DFT results

| crystal | symmetry | method | cell volume per atom [Å³/atom] |
|---|---|---|---|
| tetragonal Ta5Ti2 | I4/mmm | SevenNet-l3i5 (machine-learned potential) | 18 |
| cubic Cd3MgTe4 | Pm-3m | DFT (PBEsol) | 27 |
| monoclinic ZnAg4 | C2/m | AM05 | 16 |
| monoclinic SnCdAg2Te3Se | Cm | PET-OMat-S+D3(BJ) (machine-learned potential) | 32 |
| cubic Ru5Mn3Ta4Hf4 | P-43m | DFT (r2SCAN) | 16 |
| orthorhombic SnAg12Sb3 | Fmm2 | DFT (PBEsol) | 18 |
| monoclinic Sr2SbSnP | P2_1/m | PET-OMat-S (machine-learned potential) | 34 |
| orthorhombic LaPTe | Pnma | SevenNet-l3i5 (machine-learned potential) | 28 |